Computed values

compound & case & method & ¹¹B nuclear quadrupole coupling eQV_zz/h [MHz] & spin density integrated over the atom's Voronoi cell [electrons] \\
\hline
h-BN & boron-site silicon, at the measured lattice, charge 0, spin 1/2, about C3v symmetry, nucleus: B with 3 N at 1.45 Å, 3.28 Å from the atom with the most spin, mean of 3 alike & r2SCAN on HSE06 geometries & 3.75 & 0.011 \\